Calculated properties

Task: estimate the r2SCAN meta-GGA result for the (001) surface of orthorhombic BaCl2 (Pnma) (9.4 Å film).
Answer: CBM depth below vacuum 1.2 eV

Q: What does DFT (PBEsol) give for ordered MgIn₂Sb₀.₇₅As₀.₂₅ (Cm, #8) (remark: doubtful)?
A: The density of states within about 0.4 eV of the Fermi energy is 0.337 states/eV per atom.

Q: What does r2SCAN meta-GGA give for the (100) surface of LaNi2SnSi (I4mm) (8.5 Å film)?
A: The WF is 3.9 eV.

Q: What does DFT (PBE) give for the (11-20) surface of NiAs-type CrTe (P63/mmc) (8.2 Å film)?
A: The surface energy γ is 0.4 J m⁻².